Simulation summary

Task: estimate the r2SCAN+rVV10 result for LiBSe₂ (space group I4̄2d).
Answer: magnetic moment per atom 0.00 μB per atom

Q: What does DFT-r2SCAN give for PbZr₂N (space group P6₃/mmc)?
A: The magnetic moment per atom is 0.00 μB per atom.